DFT results

DFT-r2SCAN run on BaZn3P3 (Pm-3n, no. 223) finished: unscreened plasma energy of free electrons = 3.63 eV, lowest plasmon = 1.45 eV, width of clear window above plasmon = 0.00 eV, sunlight absorbed by an opaque piece = 63 %, daylight through a 10 nm film = 69 %, mean interband ε2 from 800 to 2500 nm = 7.8
DFT-r2SCAN run on YSc5Ir6 (Cmmm) finished: interband ε2 (0.5 eV) = 86, interband ε2 (0.75 eV) = 74, interband ε2 (1 eV) = 63, interband ε2 (1.25 eV) = 38, interband ε2 (1.5 eV) = 23, interband ε2 (2 eV) = 11
DFT-r2SCAN run on Sr2MnPt4Ga3 (P-4m2, no. 115) finished: resistivity times mean free path along worst axis = 35.9 ×10⁻¹⁶ Ω m²
r²SCAN+rVV10 run on Tl3InPu2Te6 (C2/m) finished: theoretical least direct gap = 0.20 eV, theoretical band gap with spin-orbit coupling = 0.11 eV
DFT-r2SCAN run on ScMgPt6 (P4/mmm, no. 123) finished: states at the Fermi level per eV per atom of its element (Sc 3d) = 0.34, states at the Fermi level per eV per atom of its element (Pt 5d) = 0.84
r²SCAN+rVV10 run on MgHgCd2Se4 (I-42m) finished: electron mass (in the ab plane) = 0.12 m_e, electron mass (along c) = 0.13 m_e
r²SCAN+rVV10 run on Sr2AcPaP4 (P2/m, no. 10) finished: electron density of states mass = 0.56 m_e, effective density of conduction states at 300 K = 1e+19 per cm³, distance to the next conduction band = 0.09 eV, hole mass = 0.52 m_e, hole density of states mass = 0.56 m_e, effective density of valence states at 300 K = 1e+19 per cm³
r²SCAN+rVV10 run on CsLi2TeCl (I4mm, no. 107) finished: mean electron effective mass = 0.49 m_e
DFT-r2SCAN run on ZrRh4Zn2Sn (P4/mmm, no. 123) finished: elastic constant (C11) = 280 GPa, elastic constant (C12) = 121 GPa, elastic constant (C13) = 174 GPa, elastic constant (C33) = 222 GPa, elastic constant (C44) = 91.2 GPa, elastic constant (C66) = 86.9 GPa
DFT-r2SCAN run on Mn4AlSiC2 (P-6m2, no. 187) finished: field gradient Vzz (Al) = -2.47 ×10²¹ V/m², field gradient's asymmetry (Al) = 0.00, quadrupole coupling size (Al) = 8.75 MHz, highest NQR line (Al) = 2.63 MHz, field gradient Vzz (Si) = -6.29 ×10²¹ V/m², field gradient's asymmetry (Si) = 0.00
DFT-r2SCAN run on Sc6NiRu5 (Immm, no. 71) finished: interband ε2 (3 eV) = 12, interband ε2 (5 eV) = 13
DFT-r2SCAN run on YMoN3 (P21/m, no. 11) finished: electron density of states mass = 0.71 m_e, effective density of conduction states at 300 K = 1.5e+19 per cm³, distance to the next conduction band = 0.73 eV, hole mass = 1.3 m_e, hole density of states mass = 3.3 m_e, effective density of valence states at 300 K = 1.5e+20 per cm³
DFT-r2SCAN run on BaCu2Zn (R-3m, no. 166) finished: permittivity at 633 nm (ε1) = -8.9, permittivity at 633 nm (ε2) = 11
r²SCAN+rVV10 run on Sr6IrN (C2/m) finished: volume = 37.4 Å³/atom
DFT-r2SCAN run on RbLu2CuSeS3 (Cmcm, no. 63) finished: quadrupole coupling size (Lu) = 335 MHz, highest NQR line (Lu) = 71.3 MHz, field gradient Vzz (Cu) = -2.31 ×10²¹ V/m², field gradient's asymmetry (Cu) = 0.69, quadrupole coupling size (Cu) = 12.3 MHz, highest NQR line (Cu) = 6.61 MHz
DFT-r2SCAN run on EuPt2H6 (P4/mmm, no. 123), 151Eu nuclear gamma resonance (NGR) spectrum finished: isomer shift against EuF3 (Eu) = -9.5 mm/s, quadrupole coupling (Eu) = -3.74 mm/s, field gradient Vzz (Eu) = -2.98 ×10²¹ V/m², field gradient's asymmetry (Eu) = 0.00